Calculations on the product complex for the gas-phase protonolysis reaction MoF6 + H2O2 → Mo(OOH)F5 + HF (in the singlet electronic state) with ωB97M-V//ωB97X-D3(BJ) (remark: not checked against measurements) yield an enthalpy at 298 K relative to the separated reactants of -39.4 kJ/mol.